First-principles data

According to CCSD(T)//ωB97X-D3(BJ), the gas-phase dissociative electron attachment e⁻ + n-Si4H10 → SiH3SiHSiH2SiH3 + H⁻ (parent molecule: tetrasilane) (remark: not checked against measurements) has a thermodynamic threshold energy at 0 K of 2.93 eV. According to RPBE on r²SCAN geometries, a Cu atom occupying a Zr lattice site in ZrB2 (zirconium boride) [P6/mmm, #191] (remark: not checked against measurements; may not be converged with the cell's size) has a heat of solution of copper (references: bulk Cu and bulk Zr) of 4.70 eV. According to rev-vdW-DF2, cyclo-CH2CH2CH2CHCH adsorbed on Co(0001) (remark: this method missed its lab check) has an adsorption energy E_ads (negative = bound) of -1.16 eV and an E_f (vs. CH4(g), H2(g)) of 3.64 eV. According to DFT (LDA), polar orthorhombic (Pca21) ZrO2 with Si on 6.25% of the cation sites (zero stress, one Zr30Si2O64 special quasirandom structure (SQS)) (remark: not checked against measurements) has an average ion-clamped dielectric constant ε_∞ of 5.36. According to hybrid DFT (HSE06), the O–O complex (O_i–O_i) in monoclinic hafnium(IV) oxide [P21/c, #14] (charge -1, spin 1/2, about C1 symmetry, nucleus: O with 3 Hf at 2.03 to 2.11 Å and 1 O at 2.27 Å, 2.27 Å from the atom with the most spin) (remark: this charge is never the stable one) has an integrated p spin density inside the atomic PAW sphere of 0.020 electrons. At the PBE0-D3(BJ) level, the gas-phase reaction Cu(P(CH3)3)Cp → Cu(P(CH3)3) + Cp (remark: not checked against measurements) shows an enthalpy of reaction at 298 K of 348.0 kJ mol⁻¹ and an entropy of reaction at 298 K and 1 bar of 211 J/(mol K). At the ωB97M(2) with measured sublimation enthalpies and rev-vdW-DF2's formation energy of the solid level, the reaction Ti(CH3CH(CH3)O)4(g) + 3/2 [AlCl3]2(g) + 5/2 H2(g) → Al3Ti(s) + 4 CH3C(CH3)O(g) + 9 HCl(g) (remark: the same calculation in ωB97M-V missed its lab check) shows a reaction enthalpy at 298 K of 16.16 eV. At the rev-vdW-DF2 level, a substitutional Ag atom in the top layer of Mo(110) shows a signed vertical distance of Ag above the clean slab's top atoms of 0.36 angstrom, a shift of Ag from its lattice site of 0.36 angstrom, a r(Ag–nearest Mo) of 2.87 angstrom, a q_Bader(Ag) of -0.50 e and a maximum atomic displacement d_max in the host of 0.13 angstrom. According to HSE06-D3(BJ)//r²SCAN+rVV10, the reaction AsH2* + H* → AsH* + H2(g) (elimination from an adsorbed fragment; the group's H leaves with the other site's H) at two neighbouring rebonded atoms at a step's foot (Si-AsH2 and Si-H) on otherwise H-terminated Si(001)-(2×1) with rebonded SB steps (4.73 nm² supercell) (remark: not checked against measurements; the path's product lies well above the lowest) has a reaction energy to the adsorbed products, before desorption of 2.03 eV. According to DFT (r2SCAN), a free-standing 0.63 nm diameter [100] nanowire of ZrN [Fm-3m] (12 atoms per repeat, as Zr6N6) (remark: this method missed its lab check on elements' work functions) has a work function Φ of 2.47 eV. According to HSE06 + one-dimensional multiphonon theory, interstitial F in monoclinic ZrO2 [P21/c] (net spin 2 μB at charge +1 and 1 μB at charge 0, in a metastable form at charge 0) (remark: the same atoms are lower as another defect; the host also self-traps holes; from an extrapolated curve; near or past the s-wave limit, so it only shows fast capture; such values missed their lab check badly, and real capture can be far faster) has a hole capture cross-section σ_p at 300 K via direct multiphonon emission, defect charge q = 0 before capture of 5.2e-15 cm², a hole capture cross-section σ_p at 150 K via direct multiphonon emission, defect charge q = 0 before capture of 3.6e-15 cm², a hole capture cross-section σ_p at 450 K via direct multiphonon emission, defect charge q = 0 before capture of 6.5e-15 cm², a hole capture coefficient C_p at 300 K by direct multiphonon capture, initial charge state 0 of 3.3e-08 cm³/s and an E_a of the hole-capture cross-section σ_p(T) around 300 K (initial charge state q = 0) of 0.02 eV. At the LAK on r²SCAN geometries level, an H atom (neighbours Ga at 1.65 Å (which has 3 O), In at 1.84 Å (5 O); nearest O at 2.53 and 2.54 Å) at an O vacancy holding one H (charge +1; as H on metal; the missing O was bonded to 1 In and 2 Ga; nearest metals Ga at 1.8 Å, In at 1.9 Å, Ga at 2.2 Å, Ga at 3.6 Å and Ga at 3.7 Å) in amorphous 1:2:1 indium-gallium-zinc oxide (remark: such values missed their lab check, which had only other elements; a learned potential made the glass; includes a lasting rearrangement of the glass) shows a ²H C_Q of 0.092 MHz and an asymmetry parameter of the nuclear quadrupole interaction of 0.28. According to B2GP-PLYP-D3(BJ)//ωB97X-D3(BJ), the gas-phase dissociative electron attachment e⁻ + RhBr(CO)2 → RhBr(CO)⁻ + CO (remark: not checked against measurements) has a thermodynamic threshold energy at 0 K of -1.01 eV. According to r²SCAN ΔSCF, an O atom (neighbours Ga at 1.93 Å (which has 4 O), Zn at 2.04 Å (4 O), In at 2.07 Å (5 O), In at 2.45 Å (3 O); 3.47 Å from the defect) at an O vacancy holding one H (charge -1; as H on metal; the missing O was bonded to 1 Ga and 2 Zn; nearest metals Ga at 1.8 Å, Zn at 2.1 Å, In at 2.5 Å, Zn at 3.0 Å and Zn at 3.4 Å) in amorphous-phase InGaZnO4 (remark: not checked against measurements; a learned potential made the glass; metals trap two of the electrons, and in HSE06 such forms are almost never as stable as charge +1; includes a lasting rearrangement of the glass; without the cell's charged background, about 0.2 eV higher per unit of positive charge) has an O 1s XPS binding energy shift vs. the mean over O atoms in the defect-free film of 0.90 eV. According to ωB97M-V//ωB97X-D3(BJ), the gas-phase dissociation Sn(OMe)4 → Sn(OMe)3 + OCH3 (remark: not checked against measurements) has a ΔE_diss(0 K) of 3.04 eV. According to ωB97X-D3(BJ), an intermediate of the gas-phase ligand exchange IrF6 + Al(CH3)3 → Ir(CH3)F5 + Al(CH3)2F (quartet, whose only reacting bonds are the old Ir-F and the new Al-F) has an Ir–F separation for the bond that undergoes scission in the reaction of 2.00 angstrom, a Mayer bond index of the Ir-F bond that the reaction cleaves of 0.45, an Al–C separation for the bond that undergoes scission in the reaction of 4.53 angstrom, a Mayer bond index of the Al-C bond that the reaction cleaves of 0.00, a r_Ir–C (bond formed during the reaction) of 4.02 angstrom and an Ir-C Mayer bond order (bond formed by the reaction) of 0.03. At the scalar-relativistic LDA level, an isolated Mn⁰–Tl⁰ atom pair (lowest unrestricted SCF solution located) (remark: unlike r2SCAN's) shows a net number of unpaired electrons at 1.2 Å of 4, a net number of unpaired electrons at 1.3 Å of 2 and a net number of unpaired electrons at 1.5 Å of 2. At the scalar-relativistic CCSD(T) level, an isolated pair of neutral Y and In atoms (lowest electronic state found, head-on collision, by centre-of-mass energy) (remark: not checked against measurements) shows a r_min(E = 10 eV) of 1.827 angstrom, a r_min(E = 30 eV) of 1.526 angstrom, a r_min(E = 100 eV) of 1.201 angstrom, a r_min(E = 300 eV) of 0.935 angstrom, a r_min(E = 1000 eV) of 0.692 angstrom and a r_min(E = 3000 eV) of 0.4874 angstrom. According to optB86b-vdW on r²SCAN geometries, Mo migration by the vacancy mechanism in Ti2AlN [P63/mmc] (on Al's site, paired with a vacancy of Al) (remark: the same calculation in r2SCAN missed its lab check; diffusion in real samples may be far faster) has an E_a for diffusion, equilibrium c_v, vs. bulk Al of 3.98 eV. At the r²SCAN+rVV10 level, the reaction Si-N + NH3 → Si-NH2 + H-N of one molecule with one Si-N bond in amorphous Hf2Si2O5N2 (at one 1.7 Å bond picked as typical, with the attacked Si bonded to 2 O and 2 N, and the leaving N to 3 Si at angles of 122° and 123° to the bond) (remark: a learned potential made the glass; the attacked bond doesn't fully break; a higher saddle may lie on the way) shows a computed E_g(Γ) at the transition state of 2.83 eV. At the HISS level, a near-interface As dangling bond back-bonded to one Al, one Ga and one In in Al2O3/As-terminated In0.5Ga0.5As(001) (0.8 Å into the In0.5Ga0.5As from interface 2, the lower As-terminated (001) face of In0.5Ga0.5As against Al2O3, Fermi level at the VBM of In0.5Ga0.5As, against H2 molecules) (remark: one site in one model; the carrier is trapped on other atoms nearby; not checked against measurements) shows a formation energy of the charge state 0 defect from the hydrogen-passivated site of 0.48 eV. At the CCSD(T)//ωB97X-D3(BJ) level, gaseous AlH2(SiMe3) (name: dihydrido(trimethylsilyl)aluminium) (remark: not checked against measurements) shows a vertical ionization energy of 8.88 eV, an adiabatic ionization potential of 8.02 eV, a vertical electron affinity EA_v of 0.42 eV, an adiabatic EA of 0.69 eV and a VDE (anion) of 1.22 eV. According to PBE0-D3(BJ)//ωB97X-D3(BJ), the gas-phase dissociative electron attachment e⁻ + ZnMe(OAc) → Zn(OAc)⁻ (rearranged) + CH3 (remark: not checked against measurements) has a thermodynamic threshold energy at 0 K of 1.31 eV. At the r²SCAN on r²SCAN+rVV10 geometries level, an O atom (bonded to C and Ti; one of 4 alike) of gaseous tetrakis(tert-butoxo)titanium (Ti(OtBu)4) (isolated molecule) shows a ground-state q_Bader(O) of -1.16 e, an atoms-in-molecules (AIM) charge on O with the core vacancy present and its charge counted of -0.70 e and a difference between the highest and lowest initial-state O 1s shifts of like atoms of 0.41 eV.